Computed values

Formula & System & Method & Remark & Vertical level above valence band of Si0.75Ge0.25 (charge +2 to +1) [eV] & Relaxation energy after the vertical transition (charge +2 to +1) [eV] & Mass-weighted displacement ΔQ between the charge states (+2/+1) [amu^½ Å] \\
\hline
Ge interstitial near the interface between HfO$_{2}$/SiO$_{2}$ and Si$_{0.75}$Ge$_{0.25}$(001) strained to Si & 2.3 Å into the amorphous SiO2 from interface 4, the lower (001) face of Si0.75Ge0.25 against SiO2, bonded to 3 O at charge +2, bonded to 1 H + 1 O + 1 Si at charge 0 & HSE06 hybrid DFT & one site in one model; one charge is only metastable; this method missed its lab check; includes rebonding & 0.99 & 1.08 & 9.5 \\